Calculated properties

CsK2TcBr8 [#10]
functional: r2SCAN+rVV10
largest on-site spin moment (sphere-integrated): 2.17 Bohr magnetons

LaCo3Cu2 [P6/mmm]
functional: DFT (r2SCAN)
largest on-site spin moment (sphere-integrated): 1.72 Bohr magnetons

MoMnPd4 [#123]
functional: DFT (r2SCAN)
largest on-site spin moment (sphere-integrated): 4.04 Bohr magnetons

Ca2NiFeN2 [#47]
functional: DFT (r2SCAN)
largest on-site spin moment (sphere-integrated): 2.27 Bohr magnetons